Simulation summary

| Compound | Symmetry | System | Method | Average outward displacement of the defect's nearest neighbors [angstrom] | Maximum host-atom displacement Δr_max [angstrom] |
|---|---|---|---|---|---|
| tetragonal intermetallic NbAu2 | I4/mmm, tetragonal | neutral gold vacancy, calculated in a cell of 27 atoms | r²SCAN | -0.035 | 0.100 |